crystal & case & functional & remark & result \\
\hline
adsorbed NH3 on a bare monoclinic WO3 (001) surface & not dissociated, surface concentration 0.92E14 cm-2 & r2SCAN+rVV10 & - & shortest bond from adsorbate N to surface W 2.33 Å; N-H(ads)···O hydrogen bond length (shortest, H···O) 2.12 Å; largest change in N-H bond length on adsorption 0.007 Å \\
HfCp(NMe2)3 adsorbed on W(110), with half a layer of O in threefold hollows (2×1) & not dissociated, surface concentration 0.88E14 cm-2 & r2SCAN+rVV10 & at best metastable, as a reacted form is lower in r2SCAN+rVV10 & shortest bond from adsorbate N to surface W 2.35 Å; shortest bond from adsorbate Hf to surface O 2.20 Å; largest change in Hf-N bond length on adsorption 0.262 Å; largest change in Hf-C bond length on adsorption 0.100 Å; largest change in C-N bond length on adsorption 0.041 Å \\